1. baddeleyite-type HfO2, Ni_Hf defect, charge +2, spin 1, about C1 symmetry, nucleus: O with 3 Hf at 2.06 to 2.12 Å, 4.67 Å from the atom with the most spin: DD-PBE0 on HSE06 geometries (remark: a lower, rearranged state exists) isotropic hyperfine parameter a for ¹⁷O -6.39 MHz, ¹⁷O anisotropic hfi parameter (A∥ − a)/2 -8.12 MHz, ¹⁷O NQCC -0.82 MHz, N↑ − N↓ in the atom's Voronoi cell 0.094 electrons
2. α-quartz SiO2 (space group P3221), Al on Si's site next to interstitial F, charge +1, spin 1/2, about C1 symmetry, nucleus: O with 1 Si at 1.62 Å and 1 Al at 1.69 Å, 2.63 Å from the atom with the most spin: DD-PBE0 on HSE06 geometries (remark: a lower, rearranged state exists; HSE06, which gave the structure, may spread the hole too far) isotropic hyperfine parameter a for ¹⁷O -18.7 MHz, ¹⁷O anisotropic hfi parameter (A∥ − a)/2 -35.9 MHz, ¹⁷O NQCC 4.90 MHz, N↑ − N↓ in the atom's Voronoi cell 0.208 electrons
3. alpha-Al2O3 (space group R-3c), Zr on Al's site, charge 0, spin 1/2, about C1 symmetry, nucleus: O with 3 Al at 1.82 to 1.94 Å and 1 Zr at 2.09 Å, 2.09 Å from the atom with the most spin: r2SCAN on HSE06 geometries (remark: in a test radical the isotropic part was over 25% off the all-electron value) isotropic hyperfine parameter a for ¹⁷O -5.03 MHz, ¹⁷O anisotropic hfi parameter (A∥ − a)/2 -5.37 MHz
4. InGaZnO4 (space group P2/m), vacancy of Ga, Ga and Zn ordered in rows, charge 0, spin 1/2, about C1 symmetry, nucleus: O with 1 O at 1.32 Å and 2 Zn at 2.11 to 2.15 Å, 1.32 Å from the atom with the most spin: r2SCAN on HSE06 geometries (remark: the state is in doubt; in a test radical the isotropic part was over 25% off the all-electron value) isotropic hyperfine parameter a for ¹⁷O -63.3 MHz, ¹⁷O anisotropic hfi parameter (A∥ − a)/2 -69.5 MHz